Calculated properties

crystal; symmetry; case; method; result
TaSc2C2N; P-3m1, trigonal; Cu in dilute solid solution; r²SCAN; "solution energy of Cu 1.98 eV; Cu solution enthalpy at saturation 2.20 eV; Cu solute misfit volume ΔV 9.8 Å3; solution enthalpy difference (at saturation minus from the element) 0.22 eV"
Ti4N3; I4132, cubic; Cu in dilute solid solution; r²SCAN; "solution energy of Cu 2.76 eV; Cu solution enthalpy at saturation 2.79 eV; Cu solute misfit volume ΔV -0.3 Å3; solution enthalpy difference (at saturation minus from the element) 0.02 eV"
ZrNb2C3; C2/m; dilute Cu solute; r²SCAN; "solution energy of Cu 2.69 eV; Cu solution enthalpy at saturation 2.69 eV; Cu solute misfit volume ΔV 8.8 Å3; solution enthalpy difference (at saturation minus from the element) 0.00 eV"
LiNa7; Fm-3m, cubic; Cu in dilute solid solution; r²SCAN; "solution energy of Cu 1.27 eV; Cu solution enthalpy at saturation 1.34 eV; Cu solute misfit volume ΔV -57.1 Å3; solution enthalpy difference (at saturation minus from the element) 0.07 eV"
HfTaTc2; Fm-3m; dilute Cu solute; r²SCAN; "solution energy of Cu 0.08 eV; Cu solution enthalpy at saturation 0.68 eV; Cu solute misfit volume ΔV -1.0 Å3; solution enthalpy difference (at saturation minus from the element) 0.60 eV"
NbTa3N4; P-6m2, hexagonal; Cu in dilute solid solution; r²SCAN; "solution energy of Cu 2.56 eV; Cu solution enthalpy at saturation 2.56 eV; Cu solute misfit volume ΔV -1.9 Å3; solution enthalpy difference (at saturation minus from the element) 0.00 eV"
Ti13C12; R-3, rhombohedral; Cu in dilute solid solution; r²SCAN; "solution energy of Cu 2.64 eV; Cu solution enthalpy at saturation 2.64 eV; Cu solute misfit volume ΔV 9.3 Å3; solution enthalpy difference (at saturation minus from the element) 0.00 eV"
NbZr2C3; Fddd, orthorhombic; Cu in dilute solid solution; r²SCAN; "solution energy of Cu 2.67 eV; Cu solution enthalpy at saturation 2.67 eV; Cu solute misfit volume ΔV 9.3 Å3; solution enthalpy difference (at saturation minus from the element) 0.00 eV"
TiTaCN; P63mc; dilute Cu solute; r²SCAN; "solution energy of Cu 2.62 eV; Cu solution enthalpy at saturation 2.62 eV; Cu solute misfit volume ΔV 1.1 Å3; solution enthalpy difference (at saturation minus from the element) 0.00 eV"
Ta2CN; P63/mmc, hexagonal; Cu in dilute solid solution; r²SCAN; "solution energy of Cu 1.14 eV; Cu solution enthalpy at saturation 1.14 eV; Cu solute misfit volume ΔV -1.5 Å3; solution enthalpy difference (at saturation minus from the element) 0.00 eV"
MoW2Ta; Immm, orthorhombic; Cu in dilute solid solution; r²SCAN; "solution energy of Cu 1.85 eV; Cu solution enthalpy at saturation 1.85 eV; Cu solute misfit volume ΔV -2.6 Å3; solution enthalpy difference (at saturation minus from the element) 0.00 eV"
Ti4ScN4; C2/m, monoclinic; Cu in dilute solid solution; GGA-PBEsol; "solution energy of Cu 2.98 eV; Cu solution enthalpy at saturation 3.12 eV; Cu solute misfit volume ΔV 0.6 Å3; solution enthalpy difference (at saturation minus from the element) 0.14 eV"
WCoB; Pnma; dilute Cu solute; r²SCAN; "solution energy of Cu 1.04 eV; Cu solution enthalpy at saturation 1.04 eV; Cu solute misfit volume ΔV 1.4 Å3; solution enthalpy difference (at saturation minus from the element) 0.00 eV"
Fe3VB4; P-4m2, tetragonal; Cu in dilute solid solution; r²SCAN; "solution energy of Cu 1.21 eV; Cu solution enthalpy at saturation 1.21 eV; Cu solute misfit volume ΔV 0.6 Å3; solution enthalpy difference (at saturation minus from the element) 0.00 eV"
Ti3HfC4; R-3m, rhombohedral; Cu in dilute solid solution; r²SCAN; "solution energy of Cu 2.07 eV; Cu solution enthalpy at saturation 2.07 eV; Cu solute misfit volume ΔV 9.9 Å3; solution enthalpy difference (at saturation minus from the element) 0.00 eV"
Nb3C2; R-3c, rhombohedral; Cu in dilute solid solution; r²SCAN; "solution energy of Cu 2.84 eV; Cu solution enthalpy at saturation 2.84 eV; Cu solute misfit volume ΔV 10.9 Å3; solution enthalpy difference (at saturation minus from the element) 0.00 eV"
Al6Co17Fe9; Fm-3m, cubic; Cu in dilute solid solution; r²SCAN; "solution energy of Cu 0.77 eV; Cu solution enthalpy at saturation 0.77 eV; Cu solute misfit volume ΔV 1.3 Å3; solution enthalpy difference (at saturation minus from the element) 0.00 eV"
TaHf4C4N; C2/m, monoclinic; Cu in dilute solid solution; r²SCAN; "solution energy of Cu 2.72 eV; Cu solution enthalpy at saturation 2.72 eV; Cu solute misfit volume ΔV -0.1 Å3; solution enthalpy difference (at saturation minus from the element) 0.00 eV"
Sc4Ti4N7; R3m; dilute Cu solute; r²SCAN; "solution energy of Cu 3.21 eV; Cu solution enthalpy at saturation 3.28 eV; Cu solute misfit volume ΔV 11.8 Å3; solution enthalpy difference (at saturation minus from the element) 0.07 eV"
WHf3C4; P63/mmc, hexagonal; Cu in dilute solid solution; r²SCAN; "solution energy of Cu 3.07 eV; Cu solution enthalpy at saturation 3.07 eV; Cu solute misfit volume ΔV 10.5 Å3; solution enthalpy difference (at saturation minus from the element) 0.00 eV"
W3TcC4; P-6m2; dilute Cu solute; r²SCAN; "solution energy of Cu 3.33 eV; Cu solution enthalpy at saturation 3.33 eV; Cu solute misfit volume ΔV 0.2 Å3; solution enthalpy difference (at saturation minus from the element) 0.00 eV"
Ti2ScN; Cmmm, orthorhombic; Cu in dilute solid solution; r²SCAN; "solution energy of Cu 1.44 eV; Cu solution enthalpy at saturation 2.01 eV; Cu solute misfit volume ΔV 11.8 Å3; solution enthalpy difference (at saturation minus from the element) 0.57 eV"
PaB2C; Pmma; dilute Cu solute; r²SCAN; "solution energy of Cu 2.18 eV; Cu solution enthalpy at saturation 2.18 eV; Cu solute misfit volume ΔV 8.8 Å3; solution enthalpy difference (at saturation minus from the element) 0.00 eV"
Mo3WBC3; P-6m2, hexagonal; Cu in dilute solid solution; r²SCAN; "solution energy of Cu 2.52 eV; Cu solution enthalpy at saturation 2.52 eV; Cu solute misfit volume ΔV -1.4 Å3; solution enthalpy difference (at saturation minus from the element) 0.00 eV"
Ta2HfC3; Immm, orthorhombic; Cu in dilute solid solution; GGA-PBEsol; "solution energy of Cu 2.85 eV; Cu solution enthalpy at saturation 2.85 eV; Cu solute misfit volume ΔV 8.5 Å3; solution enthalpy difference (at saturation minus from the element) 0.00 eV"
Fe2Co; P-3m1; dilute Cu solute; r²SCAN; "solution energy of Cu 0.53 eV; Cu solution enthalpy at saturation 0.53 eV; Cu solute misfit volume ΔV 0.4 Å3; solution enthalpy difference (at saturation minus from the element) 0.00 eV"
Ti8N7; Fm-3m, cubic; Cu in dilute solid solution; r²SCAN; "solution energy of Cu 2.56 eV; Cu solution enthalpy at saturation 2.56 eV; Cu solute misfit volume ΔV 0.3 Å3; solution enthalpy difference (at saturation minus from the element) 0.00 eV"
Hf2TaNbC4; I-4m2; dilute Cu solute; r²SCAN; "solution energy of Cu 3.18 eV; Cu solution enthalpy at saturation 3.18 eV; Cu solute misfit volume ΔV 8.7 Å3; solution enthalpy difference (at saturation minus from the element) 0.00 eV"
TaZrC2; R-3m, rhombohedral; Cu in dilute solid solution; GGA-PBEsol; "solution energy of Cu 2.00 eV; Cu solution enthalpy at saturation 2.00 eV; Cu solute misfit volume ΔV 8.6 Å3; solution enthalpy difference (at saturation minus from the element) 0.00 eV"
Re2W7B4C7; Pmm2, orthorhombic; Cu in dilute solid solution; r²SCAN; "solution energy of Cu 2.88 eV; Cu solution enthalpy at saturation 2.88 eV; Cu solute misfit volume ΔV -0.6 Å3"
Ti6CN3; P21/m, monoclinic; Cu in dilute solid solution; r²SCAN; "solution energy of Cu 1.38 eV; Cu solution enthalpy at saturation 1.40 eV; Cu solute misfit volume ΔV 9.8 Å3; solution enthalpy difference (at saturation minus from the element) 0.02 eV"
MgSc2NbN4; Cmmm; dilute Cu solute; r²SCAN; "solution energy of Cu 1.53 eV; Cu solution enthalpy at saturation 1.53 eV; Cu solute misfit volume ΔV 1.6 Å3; solution enthalpy difference (at saturation minus from the element) 0.00 eV"